DFT results

Compound  Space group  Functional  Theoretical smallest direct gap [eV]
GeInSbSe  P3m1  TPSSh  0.758